Crystal	Case	Method	Remark	Result
rutile modification of TiO<sub>2</sub>	(100) film strained 50% of the way to the lattice of WO2, space group Pnnm, the ideal rutile cell's axes	r²SCAN+rVV10	not checked against measurements; its symmetry isn't settled	lattice parameter along the a axis 4.551 Å; unit-cell edge length b 4.736 Å; c-axis lattice constant 2.861 Å; cell volume per formula unit 30.83 Å³
rock salt-type AlN:Zn,Si (8.33% Zn, 8.33% Si, relative to all cations)	stress-free, Al<sub>40</sub>Zn<sub>4</sub>Si<sub>4</sub>N<sub>48</sub> SQS supercell, one configuration	LDA	not checked against measurements	cell parameter a 4.021 Å